Computed values

With r2SCAN+rVV10, we obtain for a cell of 16 MgO formula units in the NaCl structure with 8 Cd substituting for Mg (one SQS realization, zero-stress geometry, s.g. P1, a ≤ b ≤ c in pseudocubic notation) (remark: not checked against measurements; includes local shifts around the defects) an avg. Mg polar shift ∥ a of 0.002 Å, an avg. Mg polar shift ∥ b of 0.001 Å, a polar displacement parallel to c averaged over magnesium sites of 0.004 Å and a formal-charge ionic polarization of 0.1 μC cm⁻².